Computed values

Compound	Space group	Case	Functional	Remark	Density of states within about 0.2 eV of the Fermi level [states/eV per atom]
Pt<sub>2</sub>PdIn<sub>4</sub>	R-3m, no. 166	(10-11) surface plane, 7.2 Å thick layer	LDA	doubtful: the k-mesh, or the interpolation on it, may be too coarse	0.416